| compound | space group | system | functional | remark | result | lab value |
|---|---|---|---|---|---|---|
| trigonal BeCd3S2Se2 | P3m1 | neutral S monovacancy (V_S) (next to 4 Cd), 32-atom supercell | r2SCAN | - | average nearest-neighbor outward relaxation at the defect site -0.360 Å; maximum host-atom displacement 0.616 Å | - |
| beta-MgCl2 | P-3m1 | sheet, layer count 2 | r2SCAN | - | computed smallest direct gap 6.674 eV | bulk MgCl2 (R-3m): band gap = 9.2 eV |
| rhombohedral Sb2Se2Te | R3m | sheet, 1 monolayer | HSE06 | doubtful | IP 5.7 eV | - |
| SnSTe | - | sheet | r2SCAN+D3(BJ) | - | workfunction 5.3 eV | - |
| otavite (CdCO3) | - | - | PBE | doubtful: it includes the strain energy of another functional's geometry | formation enthalpy -1.4 eV atom⁻¹ | formation enthalpy = -747 kJ/mol (G0_1, 298 K) |
| Hf3S4Se2 | P-3m1 | As substituting for Se, 1 in 8 | MACE-MPA-0+D3(BJ) (machine-learned potential) | - | substitution energy 2.1 eV | - |
| trigonal ScSnGeSbSeS4 | P3m1 | - | LDA | doubtful: it includes the strain energy of another functional's geometry | formation enthalpy -0.7 eV atom⁻¹ | - |
| trigonal ordered TiS0.5Se0.75Te0.75 | P3m1 | Sb atom occupying a Te lattice site (Sb_Te) (site 3 of 3), 1/9 substitution | PET-OMat-S (machine-learned potential) | doubtful: it includes the strain energy of another functional's geometry | substitution energy 1.1 eV | - |